formula	space group	case	theory	shear modulus [GPa]	Young's modulus [GPa]	lab value
cubic Cs3RhF6	Fm-3m, no. 225	-	r²SCAN	7	21	-
monoclinic NaF3	C2/m, no. 12	-	r²SCAN	10.7	28	-
cubic GdURu6C2	Fm-3m, no. 225	-	r²SCAN	119	306	-
monoclinic BaZn(BF4)F3	P21/m, no. 11	-	r²SCAN+rVV10	22	58	-
orthorhombic HoRuB2	Pnma, no. 62	-	GGA-PBE	111.4	279	-
triclinic CsZr2O3N	P-1, no. 2	-	r²SCAN+rVV10	29	76	-
tetragonal NiB	I41/amd, no. 141	-	GGA-PBE	103.2	273	-
tetragonal NiTa2O6	P42/mnm, no. 136	-	GGA-PBE	85	221	-
GeO2	I41/amd	no spin	r²SCAN+U	100	257	GeO2 (amorphous, glass): Young's modulus = 43.3 GPa; GeO2 (amorphous, vitreous): shear modulus = 18.1 GPa (298 K)
HgO2	Pbca	-	r²SCAN+rVV10	13	36	-
Hf2BSe MAX phase	-	-	GGA-PBE	100	243	-
hexagonal Lu3Ni2PdIn3	P-62m, no. 189	-	r²SCAN	40	107	-